Simulation summary

With LDA on r2SCAN+rVV10 geometries, we obtain for a freestanding (011)-oriented ZrO₂ thin film 5 cation layers thick, cut from the ferroelectric orthorhombic Pca2_1 phase (polar axis ∥ c, adsorbate-free) (remark: not checked against measurements; includes the effect of the field from its faces' net charge; it may have no barrier to the lower form; only metastable) an excess energy per surface area (mean of both faces, relative to the crystal) of 1.831 J/m² and an energy relative to the bulk monoclinic (P21/c) phase of 905.0 meV per cation.

Calculations on a freestanding (001)-oriented HfO₂ thin film 6 cation layers thick, cut from the ferroelectric orthorhombic Pca2_1 phase (polar c axis, 1 NH₃ adsorbed on each surface per 26 Å² cell, surfaces labeled by the as-cut polarization) with one-shot HSE06 on r2SCAN+rVV10 orbitals and geometries (remark: not checked against measurements; the film left that phase as it relaxed, and what it became depends on the search) yield an excess energy per surface area (mean of both faces, relative to the crystal and free NH3 at 0 K) of 0.885 J/m² and an energy relative to the bulk monoclinic (P21/c) phase and free NH3 at 0 K of 313.0 meV per cation.